Formula	Symmetry	System	Theory	Remark	Specific surface energy [J/m^2]
tetragonal Fe2As	P4/nmm, #129	(001) surface, 11.6 Å film	SevenNet-l3i5 (machine-learned potential)	-	0.54
tetragonal W2B	I4/mcm, #140	(101) surface, 9.0 Å film	PET-MAD-S 1.6 (machine-learned potential)	-	3.53
TaN	P63/mmc	(10-10) surface, 5.0 Å film	PET-OMat-S (machine-learned potential)	-	1.68
rhombohedral Al4GaAs4Sb	R3m, #160	(11-20) surface, 6.1 Å film	GGA-PBEsol	-	0.76
Nb3AsP2	Imm2	(010) surface, 15.2 Å film	PET-OMat-S (machine-learned potential)	-	2.32
chalcostibite CuSbS2	-	(100) surface, 6.0 Å film	PET-MAD-S 1.6 (machine-learned potential)	-	0.45
hcp Re	P63/mmc, #194	(11-20) surface, 9.7 Å film	PET-OMAD-S (machine-learned potential)	-	3.46
hexagonal CrSr3N3	P63/m, #176	(0001) surface, 7.8 Å film	r²SCAN	doubtful: a reported test of magnetic order or of stability may not show what is said of it	0.76